1. Mn$_{2}$Pd$_{7}$Cu$_{2}$ (Imm2): DFT-r2SCAN nearest neighbours (Mn–Pd) 2.54 Å, nearest neighbours (Pd–Cu) 2.54 Å
2. Cs$_{2}$TlMg$_{2}$Br$_{7}$ (I4/mmm): r2SCAN+rVV10 nearest neighbours (Mg–Br) 2.63 Å, nearest neighbours (Cs–Br) 3.60 Å, nearest neighbours (Tl–Br) 3.66 Å